Calculated properties

Calculations on GeSiO4 (Pc, monoclinic) (+1% uniaxial strain along [010]) with PBEsol yield a volume per atom of 15 Å³/atom.
With PET-OMAD-S (machine-learned potential), we obtain for 2H-CuScO2 (P63/mmc, hexagonal) a minimum optical phonon frequency ω_min at the Γ point (imaginary modes negative) of 28.71 cm⁻¹.
With PBEsol, we obtain for Sc5In2N7 (C2/m, monoclinic) a minimum distance from Sc to its nearest neighbors of 2.204 Å and a longest Sc–neighbour distance in the first coordination sphere of 2.269 Å.
Calculations on rutile TaO2 (P42/mnm) with SevenNet-l3i5 (machine-learned potential) yield a formation energy from the elements of -2.6 eV atom⁻¹.
With PBE, we obtain for a sheet of SnZnO2 (remark: doubtful) an E_vac − E_CBM of 5.3 eV.
Calculations on a freestanding sheet of MoWTe4 with WC yield a valence band maximum below the vacuum level of 4.8 eV.
Calculations on ZrTi3O8 (P-4m2, tetragonal) (at 16 GPa) with r2SCAN yield an electron band mass of 0.64 mₑ.
With r2SCAN, we obtain for Hf2Nb2CrN5 (I4/mmm) (+1.2% biaxial strain in the (001) plane) a DOS within ~0.2 eV of EF of 0.414 states/eV per atom, a spin polarisation of the electronic states near the Fermi level of 10.24 % and a maximum local spin moment of 3.020 Bohr magnetons.
Calculations on Ca2CdSnS4 (P4/mmm, tetragonal) (on the lattice of Ca2CdZnS4) with LDA yield a computed VBM–CBM gap of 0.0 eV.
Calculations on LuInGa2O6 (R3) (-0.8% biaxial strain in the (0001) plane) with PET-MAD-S 1.6 (machine-learned potential) yield a volume per atom of 11 Å³/atom.
Calculations on Cd3ZnS4 (P-43m) (+1.5% shear strain between [001] and [110]) with PBEsol yield a strain energy of 0.485 meV/atom and a shear component of the stress tensor of 0.452 GPa.
With rev-vdW-DF2, we obtain for GaAlB2P4 (Pmm2, orthorhombic) a volume per atom of 16 Å³/atom.